{"formula": "the aqueous cleavage of the Ti-O bond of Ti(OH)3-OTi(OH)3 (a cluster model of TiO2) by acid hydrolysis with H3O⁺", "case": "6 further explicit waters, etchant at 1 mol/L, hydrolysis", "xc": "ωB97M-V/SMD//B3LYP-D4", "remark": "this method missed its lab check; includes the metal's uptake of water; the metal may hold too few waters; forms with a further bridge, which can be much lower, were left out", "electronic energy of the entrance-channel complex relative to the separated-reactant asymptote [kJ/mol]": -133.9, "electronic energy change from isolated reactants to the transition state for titanium–oxygen bond cleavage [kJ/mol]": -82.4, "electronic energy change from the isolated reactants to the product complex [kJ/mol]": -81.3}
{"formula": "diamond cubic Si", "sg": "Fd-3m", "case": "Bi on Si's site next to interstitial Cl, net spin 0 μB at charge +2 and 1 μB at charge +1", "xc": "DD-r2SCAN + one-dimensional multiphonon theory with HSE06 coupling", "remark": "one charge is never the lowest (negative U); the pair isn't bound at some charges; from an extrapolated curve; such values missed their lab check badly, and real capture can be far faster", "hole capture cross-section σp at 300 K via direct multiphonon emission, defect charge q = +1 before capture [cm²]": 2.7e-18}